First-principles data

compound; case; theory; remark; result
single K atom on free-standing graphene with a six-atom vacancy (one ring removed) whose 6 edge atoms are each terminated by one F; where it lands, in a periodic sheet of 72 atoms; r2SCAN+rVV10; -; work function (on the atom's side) 2.30 eV
stack of α-In2Se3 (fourfold side down), α-In2Se3 (fourfold side up) and α-In2Se3 (fourfold side down) (bottom to top) in AbBcA CaBbC AbBcA stacking; sites lettered from the bottom, anions in capitals; rev-vdW-DF2; not checked against measurements; "valence band maximum relative to the vacuum above -6.430 eV; conduction band minimum relative to the vacuum above -6.086 eV"
Ga on B's site beside a vacancy of N in free-standing monolayer h-BN; -; HSE06; -; "most stable charge with Fermi level in mid gap 0.00 e; highest stable charge 1 e; lowest stable charge -1 e"
dissociation of gas-phase TaH⁺ into Ta⁺ and H; -; ωB97M-V//ωB97X-D3(BJ); "not checked against measurements; includes a large, rough spin-orbit shift; an atom's spin-orbit lowering may be too small"; dissociation energy at 0 K 2.71 eV